Computed values

Q: What does r2SCAN+rVV10 give for Ra2Ba2O(O2)3 (space group Cmmm, #65)?
A: The E_form is -2.17 eV atom⁻¹.

Task: estimate the r2SCAN+D4 result for BiMoO4Cl (space group P21/m).
Answer: E_form -1.76 eV atom⁻¹

Q: What does r2SCAN give for Ti2FeCo3 (space group R-3m)?
A: The E_form is -0.24 eV atom⁻¹.

Q: What does r2SCAN give for Sc9Pt27B (space group P63/mcm, #193) (non-spin-polarized)?
A: The E_form is -1.09 eV atom⁻¹.

Q: What does r2SCAN+rVV10 give for CrB6O12 (space group R-3, #148)?
A: The E_form is -2.21 eV atom⁻¹.

Q: What does HSE06 give for Li2Mg3ZrO6 (space group C2/m, #12)?
A: The E_form is -2.79 eV atom⁻¹.

Task: estimate the r2SCAN result for Cs3Ge9Si14 (space group Pm-3).
Answer: E_form -0.03 eV atom⁻¹

Q: What does r2SCAN+rVV10 give for Zn2NCl (space group Pna21)?
A: The E_form is -0.68 eV atom⁻¹.

In experiments on AlP (F-43m), the formation enthalpy is -39.8 kcal/mol (298 K).
Q: What does HSE06 give for AlP (space group Pm-3n, #223)?
A: The E_form is -0.55 eV atom⁻¹.

Task: estimate the r2SCAN0 result for Li2Y(BH4)S2 (space group P3, #143).
Answer: E_form -1.09 eV atom⁻¹

Q: What does r2SCAN give for FeBe2 (space group Fd-3m, #227)?
A: The E_form is -0.23 eV atom⁻¹.

Task: estimate the r2SCAN result for Ti3NbN4 (space group Cmmm, #65).
Answer: E_form -1.74 eV atom⁻¹

Q: What does r2SCAN give for Rh3Sn2Bi (space group P6/mmm, #191)?
A: The E_form is -0.34 eV atom⁻¹.

Task: estimate the r2SCAN result for ThPt3 (space group Cmcm, #63).
Answer: E_form -1.00 eV atom⁻¹

Task: estimate the r2SCAN result for Ta2Re3Si (space group P63/mmc).
Answer: E_form -0.27 eV atom⁻¹

Task: estimate the r2SCAN result for CuAu3Al2 (space group Pmn21, #31).
Answer: E_form -0.30 eV atom⁻¹

Q: What does r2SCAN+rVV10 give for MnW7Se16 (space group P-6m2, #187)?
A: The E_form is -0.56 eV atom⁻¹.

Q: What does r2SCAN+U give for K3BaMn2Al2O8 (space group P-4)?
A: The E_form is -2.48 eV atom⁻¹.

Task: estimate the PBEsol result for Ga3Zr8Si5Te8 (space group P-4m2, #115).
Answer: E_form -0.83 eV atom⁻¹

Q: What does r2SCAN+rVV10 give for AlNbMoO6 (space group Cmmm, #65)?
A: The E_form is -2.75 eV atom⁻¹.

Task: estimate the r2SCANh result for Sr16Ca7AlNbW7O48 (space group P1, #1).
Answer: E_form -3.06 eV atom⁻¹

Q: What does PBEsol give for MoP2 (space group Pm)?
A: The E_form is -0.44 eV atom⁻¹.

Task: estimate the r2SCAN result for Sn4SbTe2 (space group R-3m).
Answer: E_form -0.12 eV atom⁻¹

Task: estimate the r2SCAN result for AlZr3Si2Se3 (space group Pmm2, #25).
Answer: E_form -1.15 eV atom⁻¹